DFT results

Formula, Space group, Case, Method, Result
BaPbHf2O6, I-42m, -, DFT-PBE, average volume per atom 14.5 Å³/atom
orthorhombic CoAuSi2 (010) surface, Pmn2_1, d_slab = 11.0 Å, DFT-PBE, density of electronic states g(E) within roughly 0.2 eV on either side of the Fermi level 0.354 states/eV per atom